Calculated properties

## Ta2Y3N5O2 (space group I4/mmm), P = 10 GPa
rMS-RPBEl results
atomic volume: 13 Å³ per atom